{"compound": "InAs (100) on an YInO3 (10-10) substrate", "method": "r²SCAN+rVV10 with HSE06 band edges", "valence band discontinuity ΔE_v (positive if higher in InAs) [eV]": 2.59, "conduction band discontinuity ΔE_c (positive if higher in InAs) [eV]": -0.69}
{"compound": "AgCu on amorphous HfO2", "method": "r²SCAN", "remark": "a learned potential made the glass", "electrode work function (WF) after interface cleavage [eV]": 4.101, "ideal work of separation with unrelaxed surfaces [J/m2]": 0.766}
{"compound": "Bi2Ir2O7 (110)/RbErO2 (10-14)", "method": "r²SCAN+rVV10 with HSE06 band edges", "remark": "this method failed a lab check: a barrier's change between two metals on one substrate; 4f levels left out", "n-type SBH [eV]": 2.62, "p-type SBH [eV]": 2.47}
{"compound": "Ru (11-20)/1L-GaSe junction", "method": "r²SCAN+rVV10 with HSE06 band edges", "remark": "the sheet didn't stay whole; this method failed a lab check: a barrier's change between two contacts, against spectra", "n-type SBH [eV]": 1.003, "p-type SBH [eV]": 1.985}
{"compound": "LiF (100) on a Ge (100) substrate", "method": "r²SCAN+rVV10 with HSE06 band edges", "remark": "this method missed its lab check", "conduction band discontinuity ΔE_c (positive if higher in LiF) [eV]": 5.35}
{"compound": "BiAlO3/NaTaO3 on NaTaO3(001)", "method": "a dielectric-dependent hybrid + SOC", "remark": "this method failed a lab check: barrier for electrons", "conduction band discontinuity ΔE_c (positive if higher in NaTaO3) [eV]": 0.993}
{"compound": "CaPtF6 (01-12) on top of AlF3 (10-11)", "method": "r²SCAN+rVV10", "work of separation [J/m2]": 0.75, "minimum distance across the interface d_min [Å]": 1.83, "dipole potential step across the interface [eV]": -2.15}
{"compound": "Fe3Al2Si4 (010) on top of tetragonal BaTiO3 (110)", "method": "r²SCAN+rVV10", "minimum distance across the interface d_min [Å]": 1.67, "dipole potential step across the interface [eV]": 0.06}
{"compound": "junction between BiScO3 and Sr0.5Pb0.5SnO3 on BiScO3(001)", "method": "a dielectric-dependent hybrid + SOC", "valence band discontinuity ΔE_v (positive if higher in BiScO3) [eV]": 0.237, "theoretical bandgap of BiScO3 [eV]": 3.488, "theoretical bandgap of Sr0.5Pb0.5SnO3 [eV]": 3.327}
{"compound": "Mn3Ta on amorphous HfO2", "method": "r²SCAN", "remark": "a learned potential made the glass", "electrode work function (WF) after interface cleavage [eV]": 4.061, "ideal work of separation with unrelaxed surfaces [J/m2]": 3.222}
{"compound": "CoZn13 on β-Ga2O3(-201)", "method": "r²SCAN", "interfacial energy per unit area (γ_int) [J/m2]": 1.05}
{"compound": "Bi3Zr–amorphous HfO2 interface", "method": "r²SCAN", "remark": "a learned potential made the glass; this method failed a lab check: effective work function on HfO₂", "effective gate work function φ_m,eff [eV]": 3.827}